{"formula": "MnRhPtGa", "sg": "F-43m", "xc": "PET-OMat-S (machine-learned potential)", "volume [Å³ per atom]": 14.5}
{"formula": "Na2PbGeTe3Se", "sg": "Cm", "xc": "PET-MAD-S 1.6 (machine-learned potential)", "modulus of rigidity (Hill average) [GPa]": 5.21, "Hill Young's modulus EH [GPa]": 14.48, "highest zone-center phonon frequency of the computed cell [cm-1]": 255.1, "energy relative to the composition-weighted average of Na2PbGeSe4 and Na2PbGeTe4 in their Cm forms [meV atom⁻¹]": -5.540, "polycrystalline Poisson's ratio ν (Hill average)": 0.389, "isotropic aggregate VP [km s⁻¹]": 2.304}
{"formula": "MgTiN2", "sg": "Pnma", "xc": "LDA", "calculated smallest direct gap [eV]": 0.514}
{"formula": "scheelite-type CaMoO4", "case": "+2% equibiaxial strain in (001), other strain components zero", "xc": "r²SCAN", "E_strain [meV atom⁻¹]": 6.427, "mean in-plane stress σ∥ (positive = tensile) [GPa]": 3.720}
{"formula": "Nb3Ru4Cu", "sg": "I4/mmm", "case": "-3.6% equibiaxial strain in (001), other strain components zero", "xc": "r²SCAN", "mean nearest-neighbor separation [angstrom]": 2.587, "shortest center-to-vertex distance in the Cu coordination polyhedron [angstrom]": 2.634, "maximum distance from Cu to its first-shell neighbors [angstrom]": 3.014}
{"formula": "Ta5Pt", "sg": "Cmmm", "xc": "r²SCAN", "remark": "without LO-TO splitting", "highest-frequency Γ mode without LO–TO splitting [cm-1]": 186}
{"formula": "SnZn4SSe4", "sg": "R3m", "xc": "r²SCAN", "direction-averaged hole mass mh (harmonic mean) [mₑ]": 0.436}
{"formula": "face-centered cubic Pd", "case": "-0.8% [111] uniaxial strain", "xc": "rSCAN", "ρλ perpendicular to the c-axis [10⁻¹⁶ Ω m²]": 4.560, "ρλ along the c-axis [10⁻¹⁶ Ω m²]": 4.170, "E_strain [meV atom⁻¹]": 0.508, "longitudinal stress in uniaxial tension (+) or compression (−) [GPa]": -1.419}
{"formula": "Ta3Ni", "sg": "P4/mmm", "xc": "LDA+SOC", "calculated bandgap energy [eV]": 0.00}
{"formula": "Rb2Au2SeS3", "sg": "Amm2", "xc": "GGA-PBEsol", "formation energy [eV/atom]": -0.60}
{"formula": "MgYCu4", "sg": "F-43m", "case": "lattice fixed to that of MgYCo4", "xc": "rVV10", "density of states N(E) averaged over approximately EF ± 0.2 eV [states/eV per atom]": 0.452}
{"formula": "LiScI4", "sg": "P2/m", "xc": "rVV10", "remark": "doubtful", "direction-averaged hole mass mh (harmonic mean) [mₑ]": 0.682}
{"formula": "Zr3Mn3Co3SiGe2", "sg": "Imm2", "xc": "r²SCAN+rVV10", "remark": "doubtful: it includes the strain energy of another functional's geometry", "formation energy [eV/atom]": -0.26}
{"formula": "ZrZnSn2", "sg": "P4/mmm", "xc": "PET-OMat-S (machine-learned potential)", "modulus of rigidity (Hill average) [GPa]": 13.78, "Hill Young's modulus EH [GPa]": 39.00, "C11 [GPa]": 81.52, "C12 [GPa]": 78.15, "C13 [GPa]": 64.06, "C33 [GPa]": 114.3}
{"formula": "In6GaSb7", "sg": "R3m", "xc": "r²SCAN", "volume [Å³ per atom]": 34.3}
{"formula": "WGeSi", "sg": "F222", "xc": "SevenNet-l3i5 (machine-learned potential)", "remark": "doubtful: it relaxed to a cell whose proportions differ from the given one's by over 8%", "formation energy [eV/atom]": -0.09}
{"formula": "B2 TiRu", "sg": "Pm-3m", "xc": "GGA-PBEsol", "remark": "without LO-TO splitting", "highest-frequency Γ mode without LO–TO splitting [cm-1]": 231}
{"formula": "Lu2Ti2O7", "sg": "C2/m", "xc": "r²SCAN", "volume [Å³ per atom]": 14.2}
{"formula": "HfSnS4", "sg": "Cm", "xc": "rVV10", "volume [Å³ per atom]": 23.4}
{"formula": "Li4PoTe", "sg": "P4/mmm", "xc": "r²SCAN+rVV10", "volume [Å³ per atom]": 23.5}
{"formula": "ZrTiVS6", "sg": "P3m1", "xc": "r²SCAN", "density of states N(E) averaged over approximately EF ± 0.2 eV [states/eV per atom]": 0.207, "spin polarisation near the Fermi level [%]": 87.99, "maximum atom-resolved spin moment [Bohr magnetons]": 1.246}
{"formula": "Sc3CoAl3Si2", "sg": "P-62m", "xc": "GGA-PBEsol", "bulk modulus B [GPa]": 115}
{"formula": "HfTaSnSe6", "sg": "P3m1", "xc": "vdW-DF-cx", "formation energy [eV/atom]": -0.80}
{"formula": "RbK4CuO2Te", "sg": "P4/mmm", "xc": "HSE", "calculated bandgap energy [eV]": 2.49}
{"formula": "Tl2SCl6", "sg": "Immm", "xc": "r²SCAN", "volume [Å³ per atom]": 26.1}
{"formula": "ordered Cd0.5Hg0.5S", "sg": "Pmc21", "xc": "r²SCAN", "highest zone-center phonon frequency of the computed cell [cm-1]": 290.9}
{"formula": "GaAsO3", "sg": "R3m", "xc": "GGA-PBEsol", "formation energy [eV/atom]": -1.50}
{"formula": "Ta2O5", "sg": "Fdd2", "case": "lattice fixed to that of V2O5", "xc": "GGA-PBEsol", "remark": "without LO-TO splitting", "highest-frequency Γ mode without LO–TO splitting [cm-1]": 878}
{"formula": "LaPdInGa2", "sg": "I-4m2", "xc": "HSE", "volume [Å³ per atom]": 21.1}
{"formula": "Au4GeBi2S", "sg": "I4/mmm", "xc": "r²SCAN+D3(BJ)-ATM", "density of states N(E) averaged over approximately EF ± 0.2 eV [states/eV per atom]": 0.366}
{"formula": "ScAlCl6", "sg": "C2", "xc": "rVV10", "bulk modulus B [GPa]": 20}
{"formula": "CaFeCoP2", "sg": "I-4m2", "xc": "MACE-MPA-0 (machine-learned potential)", "C44 [GPa]": 62.74, "polycrystalline Poisson's ratio ν (Hill average)": 0.079, "isotropic aggregate VP [km s⁻¹]": 4.884, "isotropic aggregate VS [km s⁻¹]": 3.302, "θD from elastic constants [K]": 443.2}